DFT results

When a neutral Te vacancy (site 1 of 2) in Y8SiBi3Te4 (R-3m) (32-atom cell, from the pure elements) is calculated with DFT-LDA (remark: doubtful: it includes the strain energy of another functional's geometry), the formation energy is 4.20 eV. When a neutral vacancy on the hafnium sublattice (V_{Hf}) (8-fold site) in a sheet of Hf3Se2 (Hf-rich environment, 20 atoms per supercell) is calculated with r²SCAN, the formation energy is 1.92 eV. We ran MS-PBEl on a neutral vacancy on the titanium sublattice (V_{Ti}) (site 1 of 3) in Ti5N2 (P-1) (N-rich environment, 28 atoms per supercell) (remark: doubtful: it includes the strain energy of another functional's geometry) and found that its formation energy is 2.19 eV. We ran r²SCAN on a neutral Ti vacancy (next to 3 As, 3 Ga and 2 Ti) in Ti10Ga3As3 (P-62m) (48-atom cell, from the pure elements) and found that its formation energy is 2.21 eV. We ran r²SCAN on a neutral vacancy on the nitrogen sublattice (V_{N}) (next to 1 Ta and 5 W) in MoW3Ta2N6 (Cm) (36-atom cell, chemical potentials of the pure elements) and found that its formation energy is 0.34 eV. When a neutral vacancy on the aluminum sublattice (V_{Al}) in NbAlO4 (F-43m) (24-atom cell, chemical potentials of the pure elements) is calculated with PET-OMat-S (machine-learned potential), the formation energy is 14.01 eV. We ran PET-MAD-S 1.6 (machine-learned potential) on neutral germanium on the calcium site (Ge_{Ca}) in ZnCu4Ca2Ge3 (P-4m2) (30-atom cell, chemical potentials of the pure elements) and found that its formation energy is 3.40 eV. We ran DFT-LDA on a neutral vacancy on the tellurium sublattice (V_{Te}) (site 5 of 5) in Hg3Cd4Se2Te5 (P1) (28-atom cell, chemical potentials of the pure elements) (remark: doubtful: it includes the strain energy of another functional's geometry) and found that its formation energy is 2.05 eV. We ran PET-OMat-S (machine-learned potential) on a neutral hydrogen interstitial (H_{i}) in Sn5AgSr2 (I4mm) (32-atom cell, chemical potentials of the pure elements) and found that its formation energy is 0.23 eV. We ran HSE on a neutral vacancy on the sulfur sublattice (V_{S}) (site 1 of 2) in AlGaS3 (R32) (70-atom cell, chemical potentials of the pure elements) (remark: doubtful: it includes the strain energy of another functional's geometry) and found that its formation energy is 2.47 eV. We ran HSE on neutral iridium on the magnesium site (Ir_{Mg}) (next to 2 Ir and 7 Mg) in IrMg6 (Cmcm) (Ir-rich environment, 42 atoms per supercell) (remark: doubtful: it includes the strain energy of another functional's geometry) and found that its formation energy is 0.32 eV. When a neutral P vacancy (site 8 of 8) in In3GaAl4P8 (P3m1) (48-atom cell, from the pure elements) is calculated with MACE-MPA-0+D3(BJ) (machine-learned potential), the formation energy is 3.43 eV. We ran r²SCAN+D3(BJ) on a neutral vacancy on the palladium sublattice (V_{Pd}) in Bi4AuPd2 (R-3m) (28-atom cell, chemical potentials of the pure elements) and found that its formation energy is 1.05 eV. When neutral gallium on the tantalum site (Ga_{Ta}) in TaGaO4 (Pnc2) (24-atom cell, chemical potentials of the pure elements) is calculated with GAM (remark: doubtful: it includes the strain energy of another functional's geometry), the formation energy is 6.51 eV. We ran r²SCAN+SOC on a neutral vacancy on the lanthanum sublattice (V_{La}) in AgLaCaSi3 (Fmmm) (24-atom cell, chemical potentials of the pure elements) and found that its formation energy is 3.90 eV. We ran PET-OMAD-S (machine-learned potential) on neutral tantalum on the hafnium site (Ta_{Hf}) in a sheet of TaZrHfSe6 (36-atom cell, chemical potentials of the pure elements) and found that its formation energy is 1.51 eV.